DFT results

Crystal	Space group	Case	Method	Remark	Formation energy E_f [eV]
Mo2WCr3C6	P3m1, No. 156	neutral molybdenum vacancy (site 1 of 2), supercell size: 48 atoms, reference: pure elements	r²SCAN	-	5.61
La6YS8	I4/mmm	neutral S vacancy (5-fold site), 30-atom cell, from the pure elements	HSE06	doubtful: it includes the strain energy of another functional's geometry	4.94
CuLaCaTe3	Cmcm, No. 63	neutral antisite copper on the tellurium sublattice (6-fold site), supercell size: 36 atoms, reference: pure elements	AM05	doubtful: it includes the strain energy of another functional's geometry	4.16
CoRaTeO6	P312, No. 149	neutral neon at an interstitial site, supercell size: 27 atoms, reference: pure elements	GGA-PBEsol	-	0.71
Al9PtMo2	R3, No. 146	neutral antisite aluminum on the molybdenum sublattice (next to 9 Al and 3 Pt), supercell size: 48 atoms, reference: pure elements	HSE06	doubtful: it includes the strain energy of another functional's geometry	-1.12
Mn2La2BaO7	I4/mmm, No. 139	neutral manganese vacancy, supercell size: 24 atoms, reference: pure elements	HSE06	doubtful: it includes the strain energy of another functional's geometry	4.91
Mo2W3Nb3	R-3m, No. 166	neutral antisite molybdenum on the tungsten sublattice (next to 6 Nb and 2 W), supercell size: 32 atoms, reference: pure elements	r²SCAN	-	-0.16
Ga3Pd4Ca2Sb	P-4m2, No. 115	neutral calcium vacancy, supercell size: 30 atoms, reference: pure elements	GGA-PBEsol	-	3.27